DFT results

Cs2InSb in P2_1/m, no. 11, -1% uniaxial strain along [010] | RS-DDH | calculated lowest direct band-gap energy E_dir 0.974 eV
NiRu6Al in P4/mmm, no. 123 | HSE06 | atomic volume 13.0 Å³/atom
HgPbZn2S3Se in Cm, no. 8 | PET-OMat-S (machine-learned potential) | ΔHf -0.48 eV per atom
ZrPo in P6_3/mmc, no. 194, +0.5% uniaxial strain along [1-100] | HSE06 | calculated band gap 0.00 eV
SrIrRhO6 in P-31m, no. 162 | SevenNet-l3i5 (machine-learned potential) | ΔHf -1.23 eV per atom
Cu2CdSiSe2Te2 in Fmm2, no. 42 | TM | average electron effective mass 0.09 m_0
C5H10CdN4O4S2 in P212121, at 6 GPa | HSE06+D3(BJ) | average electron effective mass 2.91 m_0
CrPd4Au3 in I4/mmm, spins alternating (101) planes | r2SCAN | calculated band gap 0.00 eV
W2FePt9 in P4/mmm, no. 123 | EAM (force field) | second-order elastic constant C44 60.75 GPa | νH 0.402 | longitudinal wave speed cL in a polycrystal 3.862 km/s | transverse acoustic velocity vT in polycrystalline form 1.561 km/s | Debye temperature derived from elastic moduli 212.4 K
Zn8SeTe7 in Fmm2, no. 42 | PBEsol | calculated lowest direct band-gap energy E_dir 1.164 eV
Ba9Ge4O in I4/m, no. 87 | PBEsol (remark: doubtful: the gap is so narrow that the bands may be crossed or inverted) | calculated lowest direct band-gap energy E_dir 0.097 eV
Ge4SOTe2 in Fmm2, no. 42 | PET-MAD-S 1.6 (machine-learned potential) | atomic volume 26.8 Å³/atom
CaGa4O7 in C2/c, +1.5% uniaxial strain along [010] | r2SCAN | calculated band gap 3.19 eV
Fr2NaLiSe2 in P-4m2, no. 115, -3% uniaxial strain along [100] | sX-LDA | strong-absorption edge at α = 10 × 10⁴ cm⁻¹ 3.422 eV | R(589 nm) 15.65 % | refractive index at a wavelength of 589 nm 2.309 | extinction coefficient κ (λ = 589 nm) 0.001 | refractive index at a wavelength of 193 nm 1.531 | extinction coefficient κ (λ = 193 nm) 1.302
Kr in R-3m, no. 166 | rVV10 | atomic volume 42.2 Å³/atom
AlB4N3P2 in Fmm2, no. 42 | rev-vdW-DF2 | average electron effective mass 0.45 m_0